Calculated properties

Calculations on the Va_O⁰ defect (next to 1 Ge, 1 Si and 1 Sn) in ordered Sn₀.₂₅Ge₀.₅Si₀.₂₅O₂ [Cmmm] (supercell of 24 atoms) with DFT-r2SCAN yield a mean radial shift ⟨Δr⟩ of the defect's first neighbours (negative if inward) of -0.064 Å and a greatest distance moved by any host atom of 0.468 Å.
With DFT-PBEsol, we obtain for the Va_Cu⁰ defect in Cu1 Na2 S4 Ti1 [P6̄m2] (supercell of 32 atoms) a mean radial shift ⟨Δr⟩ of the defect's first neighbours (negative if inward) of 0.163 Å and a greatest distance moved by any host atom of 0.178 Å.
Calculations on the Va_Si⁰ defect (site 1 of 4) in Ir1 Si4 Ti3 [Pmc2₁] (supercell of 32 atoms) with DFT-PBE yield a mean radial shift ⟨Δr⟩ of the defect's first neighbours (negative if inward) of -0.012 Å and a greatest distance moved by any host atom of 0.192 Å.
Calculations on the Va_Cd⁰ defect in Cd1 Se3 Zn2 [P6₃mc] (supercell of 48 atoms) with DFT-PBEsol yield a mean radial shift ⟨Δr⟩ of the defect's first neighbours (negative if inward) of -0.283 Å and a greatest distance moved by any host atom of 0.301 Å.